DFT results

According to rev-vdW-DF2//r2SCAN+rVV10, the reaction AsH2C(CH3)3(g) → AsHC(CH3)3* + H* (dissociative adsorption) at the two atoms of one dimer (bare Si and bare Si) on otherwise H-saturated Si(001)(2×1) (2.36 nm² simulation cell) (remark: not checked against measurements) has a binding energy before reaction (negative if bound) of -1.13 eV and an overall reaction energy, from the separated reactants to the product of -2.52 eV.

At the r2SCAN+rVV10 level, the etch step (*O)2SiF2 + HCl(g) → (*O)SiClF2 + *OH (HCl breaking the Si-O back bond; once the site has reacted with 1 HF) on OH-terminated α-cristobalite SiO₂(101) (4.9 single silanols/nm²) (in-plane supercell area: 1.63 nm2) (remark: not checked against measurements) shows an initial-state adsorption energy E_ads (negative values indicate binding) of -0.50 eV, a reaction energy ΔEr from the isolated reactants to the product of 0.17 eV and an E_rxn at the lowest-energy site found, separated reactants → product of 0.03 eV.